the reaction Al(CH3)3* → Al(CH3)2* + CH3* on Rh(211) precovered with 1.7 hfac per nm², 1.78 nm² cell, hfac: hexafluoroacetylacetonate | harmonic transition-state theory on rev-vdW-DF2 (remark: this method missed its lab check on clean surfaces' barriers; the layer rearranges into a higher form than its reference, and a lower one may exist; an adsorbed state may be short-lived; it may split as it lands; the layer has a lower arrangement that the search missed; the search may have missed a lower arrangement of the layer; may be too fast, as any rise to the separated fragments isn't counted) | 200 °C forward rate constant, log10(k/s⁻¹) 7.8 | 300 °C forward rate constant, log10(k/s⁻¹) 8.8 | 400 °C forward rate constant, log10(k/s⁻¹) 9.4
amorphous In-Ga-Zn oxide (In:Ga:Zn = 1:3:6), Zn atom (neighbours O at 1.88, 1.93 and 1.98 Å; nearest metal Ga at 2.66 Å; 4.66 Å from the defect) with the most spin in its sphere at an O vacancy holding one H (charge 0; as H on metal; the missing O was bonded to 2 Ga and 1 Zn; nearest metals Ga at 1.7 Å, Zn at 2.0 Å, Ga at 2.3 Å, Zn at 3.2 Å and Ga at 3.3 Å) | HSE06 on r2SCAN geometries (remark: a learned potential made the glass; this form is never the stable one in HSE06) | l = 0 component of the spin population in the atom's PAW augmentation sphere 0.072 electrons | on-site p spin magnetisation within the PAW radius 0.077 electrons | net spin of d character in the atom's projector augmented-wave sphere 0.004 electrons
HfO2 in Pca21, F on O's site next to Zr on Hf's site, charge 0, spin 1/2, on the O site with 3 Hf at a mean 2.10 Å, about C1 symmetry, nucleus: Hf with 7 O at 2.05 to 2.20 Å, 3.35 Å from the atom with the most spin | HSE06 (remark: the electron may be partly the host's own) | atomic spin population (Voronoi partitioning) 0.034 electrons | d contribution to the site's PAW-sphere spin magnetisation 0.028 electrons
Si(110) covered with hydrogen except at the reacting site, band of the wag of NH2 bonded to Si (mixed with the motion of the slab's own bonds; one mode per cell) at the reacting site after the step NH3(g) → NH2* + H* (at two bonded surface atoms (bare Si and bare Si)), cell covering 1.3 square nanometres | r2SCAN+rVV10 (remark: not checked against measurements; the product may have lower forms) | IR band intensity per simulation cell (electric field along the surface normal) 74 km/mol